Calculated properties

HfO2 (space group Pca21), Ag migration by the interstitial mechanism, path: the lowest for long-range travel along one line, charge 0
functional: HSE06 hybrid DFT
remark: a rival form or path lies close; the supercell may bias an open shell's anisotropy; not checked against measurements
lowest principal value of the elastic dipole difference, saddle point minus orientation-averaged ground state (positive = expansive): -4.3 eV
second-largest eigenvalue of the migration dipole tensor P_sad − ⟨P_gs⟩, ground state averaged over its orientations, positive sign for dilation: 7.9 eV
maximum eigenvalue of the elastic dipole difference P_saddle − ⟨P_gs⟩, with ⟨ ⟩ the average over orientations (positive = expansive): 8.7 eV

4H-SiC, As–vacancy pair moving on the Si sublattice, path: the lowest for long-range travel, charge +1
functional: HSE06 hybrid DFT
remark: a change of spin could lower the barrier; a rival form or path lies close; not checked against measurements
lowest principal value of the elastic dipole difference, saddle point minus orientation-averaged ground state (positive = expansive): -3.8 eV
second-largest eigenvalue of the migration dipole tensor P_sad − ⟨P_gs⟩, ground state averaged over its orientations, positive sign for dilation: 19.9 eV
maximum eigenvalue of the elastic dipole difference P_saddle − ⟨P_gs⟩, with ⟨ ⟩ the average over orientations (positive = expansive): 28.8 eV